{"formula": "CrFeRh2", "sg": "Pmmm", "xc": "DFT-r2SCAN", "partial DOS of Cr 3d states at E_F per eV and Cr atom": 0.58, "partial DOS of Fe 3d states at E_F per eV and Fe atom": 0.42, "partial DOS of Rh 4d states at E_F per eV and Rh atom": 0.49}